Calculations on the initial uptake of bis(ethylcyclopentadienyl)ruthenium after the inhibitor butanal (100 Pa; a layer with a one-molecule gap in each cell wherever it stays) on bare TiN(100) versus amorphous Si3N4 with 4.3 NH2 and 4.3 NH per nm² (precursor at 10 Pa) with transition-state theory on optB88-vdW//r2SCAN+rVV10 (no better than guessing on published processes) (remark: r2SCAN+rVV10 missed its lab check on sticking probabilities; first steps on ideal surfaces, not a film's selectivity; one patch of a glass that a learned potential made; the slab has a lower form; this approach missed its lab check on selectivity; uptake on Si3N4 is rough; uptake on TiN(100) is rough) yield a log₁₀ of the uptake-rate ratio of TiN(100) to Si3N4 at 150 °C of -0.9, a log₁₀ of the uptake-rate ratio of TiN(100) to Si3N4 at 250 °C of -0.7 and a log₁₀ of the uptake-rate ratio of TiN(100) to Si3N4 at 350 °C of -0.4.